monoclinic O₂Zr (P2₁/c, #14), silicon incorporated on the zirconium sublattice adjacent to silicon incorporated on the zirconium sublattice, charge -1, spin 1/2, about C1 symmetry, nucleus: Zr with 7 O at 2.02 to 2.29 Å, 3.26 Å from the atom with the most spin | PBEsol on HSE06 geometries (remark: not checked against measurements; this charge is never the stable one) | C_Q(⁹¹Zr) 23.0 MHz